DFT results

r2SCAN+rVV10 and r2SCAN gives rhombohedral gallium monotelluride [#160] (remark: signs depend on the cell's orientation) a piezoelectric matrix element e15 (stress-charge form) of 0.04 C/m2, a piezoelectric matrix element e22 (stress-charge form) of -0.12 C/m2, a piezoelectric matrix element e31 (stress-charge form) of 0.01 C/m2 and a piezoelectric matrix element e33 (stress-charge form) of 0.06 C/m2.

r2SCAN+rVV10 and r2SCAN gives triclinic In2S2Se2Zn [#1] (remark: signs depend on the cell's orientation) a piezoelectric matrix element e11 (stress-charge form) of -0.03 C/m2, a piezoelectric matrix element e12 (stress-charge form) of -0.03 C/m2, a piezoelectric matrix element e13 (stress-charge form) of -0.03 C/m2, a piezoelectric matrix element e14 (stress-charge form) of 0.21 C/m2, a piezoelectric matrix element e15 (stress-charge form) of -0.07 C/m2 and a piezoelectric matrix element e16 (stress-charge form) of 0.01 C/m2.